Calculated properties

| crystal | case | method | remark | thermodynamic energy threshold E_thr at 0 K [eV] |
|---|---|---|---|---|
| gas-phase dissociative ionization e⁻ + BH3(py) → BH3⁺ + pyridine + 2 e⁻ | py: pyridine | PBE0-D3(BJ)//ωB97X-D3(BJ) | not checked against measurements | 13.24 |
| PF3⁻ + Mo(PF3)2 fragmentation channel in DEA to gaseous Mo(PF3)3 | - | r²SCAN-D4//ωB97X-D3(BJ) | not checked against measurements; a ground state's spin is unsure | 2.93 |
| the gas-phase ion-pair formation e⁻ + AlH(NCO) → AlH⁺ + NCO⁻ + e⁻ | - | ωB97M-V//ωB97X-D3(BJ) | not checked against measurements | 8.36 |
| gas-phase ion-pair formation e⁻ + YH(NHMe)2 → Y(NHMe)2⁺ + H⁻ + e⁻ | - | CCSD(T)//ωB97X-D3(BJ) | not checked against measurements | 7.65 |
| CHFI + F⁻ channel of DEA to gaseous CHF2I | - | r²SCAN-D4//ωB97X-D3(BJ) | not checked against measurements | 1.55 |
| gas-phase dissociative ionization e⁻ + GaH2(NHMe) → GaH(NHMe)⁺ + H + 2 e⁻ | - | r²SCAN-D4//ωB97X-D3(BJ) | not checked against measurements | 10.16 |
| gas-phase negative ion formation via e⁻ + NbCl5 → NbCl4⁻ + Cl | - | PBE0-D3(BJ)//ωB97X-D3(BJ) | not checked against measurements | 0.34 |
| gas-phase dissociative electron attachment e⁻ + MoO2(NMe2) → MoO2⁻ + NMe2 | - | ωB97M-V//ωB97X-D3(BJ) | not checked against measurements | 1.73 |
| gas-phase dissociative electron attachment e⁻ + AcOEt → OEt + CH3CO⁻ | parent molecule: ethyl acetate | ωB97M-V//ωB97X-D3(BJ) | not checked against measurements; a structure keeps a stray imaginary mode | 3.78 |
| gas-phase dissociative electron attachment e⁻ + AlCl2(NMe2) → AlCl(NMe2) + Cl⁻ | - | CCSD(T)//ωB97X-D3(BJ) | not checked against measurements | 1.58 |
| gas-phase dissociative ionization e⁻ + AlCl2(NHMe) → AlCl(NHMe) + Cl⁺ + 2 e⁻ | - | ωB97M-V//ωB97X-D3(BJ) | not checked against measurements | 18.17 |
| the gas-phase ion-pair formation e⁻ + WCl5(C2H4) → WCl5⁻ + C2H4⁺ + e⁻ | - | r²SCAN-D4//ωB97X-D3(BJ) | not checked against measurements | 7.38 |
| the gas-phase dissociative ionization e⁻ + AsH(iPr) → As(iPr) + H⁺ + 2 e⁻ | - | B2GP-PLYP-D3(BJ)//ωB97X-D3(BJ) | not checked against measurements | 16.41 |
| gas-phase dissociative electron attachment e⁻ + Y(MeCp) → Y + MeCp⁻ | - | PBE0-D3(BJ)//ωB97X-D3(BJ) | not checked against measurements; a ground state's spin is unsure; an atom's spin-orbit lowering may be too small | 2.34 |
| dissociative (e,2e) ionization of gas-phase TaF5(NH3) to NH3⁺ and neutral TaF5 | - | PBE0-D3(BJ)//ωB97X-D3(BJ) | not checked against measurements | 11.29 |
| the gas-phase dissociative ionization e⁻ + Ta(NtBu)Br2 → Ta(NtBu)Br⁺ + Br + 2 e⁻ | - | ωB97M-V//ωB97X-D3(BJ) | not checked against measurements | 11.48 |